Simulation summary

Compound & Case & Method & Remark & Result \\
\hline
free-standing HfO$_{2}$ slab (parent phase: monoclinic P21/c, orientation: (011), cation layers: 8) & with 3 × (O replaced by NH) on each face per 37 Å² cell & r2SCAN+rVV10 & not checked against measurements & effective coordination number (ECN) in cation layer 1 from the surface, top and bottom averaged 5.3; effective coordination number (ECN) in cation layer 2 from the surface, top and bottom averaged 6.4; effective coordination number (ECN) in cation layer 3 from the surface, top and bottom averaged 6.7; effective coordination number (ECN) in cation layer 4 from the surface, top and bottom averaged 6.7 \\
a free-standing (101) film of 6 cation layers cut from polar orthorhombic (Pca21) Hf0.5Zr0.5O2 & polar axis c, Hf and Zr in alternate planes, with 1 × (F⁻ added on the positive face and O replaced by F on the negative face) per 37 Å² cell & r2SCAN+rVV10 & not checked against measurements & layer-resolved ECoN, cation layer 1 from the positive (P+) polar surface 5.1; layer-resolved ECoN, cation layer 2 from the positive (P+) polar surface 6.6; layer-resolved ECoN, cation layer 3 from the positive (P+) polar surface 6.8; layer-resolved ECoN, cation layer 4 from the positive (P+) polar surface 6.7; layer-resolved ECoN, cation layer 5 from the positive (P+) polar surface 6.6; layer-resolved ECoN, cation layer 6 from the positive (P+) polar surface 5.1 \\